First-principles data

Crystal  Symmetry  Method  Average distance from the Ca site to its 6 nearest neighbors [angstrom]
monoclinic Ca6Bi3IBr2  C2/m, monoclinic  r2SCAN  3.248